First-principles data

Rh2Ga2Sn [P-3m1, No. 164]
functional: PET-OMat-S (machine-learned potential)
incompressibility: 119 GPa

HfZr5N6 [P-6m2, No. 187]
functional: GGA-PBEsol
incompressibility: 267 GPa

BaPd2Ga [R-3m, No. 166]
functional: SevenNet-l3i5 (machine-learned potential)
incompressibility: 58 GPa

Cu2SnCl6 [R3, No. 146]
functional: PET-OMAD-S+D3(BJ) (machine-learned potential)
incompressibility: 23 GPa

Cu3AuAg8 [C2/m, No. 12]
functional: MACE-MPA-0 (machine-learned potential)
incompressibility: 94 GPa

Ag2In2SeS3 [C2, No. 5]
functional: PET-OMat-S (machine-learned potential)
incompressibility: 50 GPa

CdGaPSe [R3m, No. 160]
functional: GAM
incompressibility: 52 GPa

Sr2NiAl2Ga [P-6m2, No. 187]
functional: BLYP
incompressibility: 43 GPa

AgInSnTe4 [I-4, No. 82]
functional: DFT-LDA
incompressibility: 33 GPa

Ca2La2CuAgP4 [Cm, No. 8]
functional: MACE-MPA-0 (machine-learned potential)
incompressibility: 49 GPa

MgHfIrTl [F-43m, No. 216]
functional: PBEsol+D3(BJ)-ATM
incompressibility: 154 GPa

Hf2TiSiC4 [P3m1]
functional: MACE-MPA-0+D3(BJ) (machine-learned potential)
remark: doubtful: it relaxed to a cell whose proportions differ from the given one's by over 8%
incompressibility: 153 GPa

Ti4SiC2As [P-6m2, No. 187]
functional: PET-OMat-S (machine-learned potential)
incompressibility: 164 GPa

Cu2ZnPbTe4 [I-42m, No. 121]
functional: GGA-PBEsol
incompressibility: 50 GPa

Si7C5 [P31m, No. 157]
functional: r²SCAN
incompressibility: 189 GPa

Ta2Mo2S7Se [P3m1]
functional: rVV10
incompressibility: 55 GPa